{"formula": "SrB2O4", "sg": "C2", "xc": "DFT-PBE", "net spin moment [Bohr magnetons per atom]": 0.00}
{"formula": "K5CuSb2 (potassium copper antimonide)", "sg": "R-3m", "xc": "r2SCAN+rVV10", "net spin moment [Bohr magnetons per atom]": 0.00}
{"formula": "Rh-Pd-In compound Rh2Pd3In6", "sg": "P4/mmm", "xc": "DFT-PBE", "net spin moment [Bohr magnetons per atom]": 0.00}
{"formula": "Yb3ZrF10 (ytterbium zirconium fluoride)", "sg": "Cmcm", "xc": "PBE0", "net spin moment [Bohr magnetons per atom]": 0.00}
{"formula": "Lu-Au compound LuAu2", "sg": "I4/mmm", "xc": "DFT-PBE", "net spin moment [Bohr magnetons per atom]": 0.00}
{"formula": "DyAlO3", "sg": "P63cm", "xc": "r2SCAN+rVV10", "remark": "4f moments left out", "net spin moment [Bohr magnetons per atom]": 0.00}
{"formula": "YGa(BO3)2", "sg": "R-3", "xc": "DFT-r2SCAN", "net spin moment [Bohr magnetons per atom]": 0.00}
{"formula": "TiNi4As2 (titanium nickel arsenide)", "sg": "P4_2/mnm", "xc": "DFT-r2SCAN", "net spin moment [Bohr magnetons per atom]": 0.12}
{"formula": "NaCa2InS4 (sodium calcium indium sulfide)", "sg": "Cmmm", "xc": "HSEsol", "net spin moment [Bohr magnetons per atom]": 0.00}
{"formula": "Rb2MoO4", "sg": "R3m", "xc": "r2SCANh", "net spin moment [Bohr magnetons per atom]": 0.00}
{"formula": "Cs5Au3O2 (cesium gold oxide)", "sg": "Pbam", "xc": "r2SCAN+rVV10", "net spin moment [Bohr magnetons per atom]": 0.00}
{"formula": "Zr-Ni-Pt compound Zr2NiPt", "sg": "Amm2", "xc": "DFT-r2SCAN", "net spin moment [Bohr magnetons per atom]": 0.00}
{"formula": "TlLaSiS4", "sg": "P21/m", "xc": "r2SCAN+rVV10", "net spin moment [Bohr magnetons per atom]": 0.00}
{"formula": "Rb2HgBeF6 (rubidium mercury beryllium fluoride)", "sg": "Fm-3m", "xc": "DFT-r2SCAN", "net spin moment [Bohr magnetons per atom]": 0.00}
{"formula": "KAcF4 (potassium actinium fluoride)", "sg": "P4/mmm", "xc": "DFT-r2SCAN", "net spin moment [Bohr magnetons per atom]": 0.00}
{"formula": "PbSn2S13 (lead tin sulfide)", "sg": "Cm", "xc": "r2SCAN+rVV10", "net spin moment [Bohr magnetons per atom]": 0.00}